DFT results

Crystal & Symmetry & Functional & Length of lattice vector a [Å] & Cell parameter along the b axis [Å] & Unit-cell parameter c [Å] & Density [g/cm³] & Average nearest-neighbour interatomic distance [Å] & β (conventional cell) [degrees] \\
\hline
Sn₂SiGe₃ & Cm & DFT-PBE & 14.02 & 4.251 & 6.020 & 4.945 & 2.515 & 115.2 \\